## rhombohedral MoIr3O8 [R-3, no. 148]
GGA-PBEsol results
electronic DOS in a window of about ±0.4 eV centered on the Fermi energy: 0.375 states/eV per atom

## rhombohedral Ti6Ni7 [R-3m, no. 166], neutral vacant Ni site (Va_Ni) (6-fold site), 52-atom supercell
GAM results
electronic DOS in a window of about ±0.4 eV centered on the Fermi energy: 1.233 states/eV per atom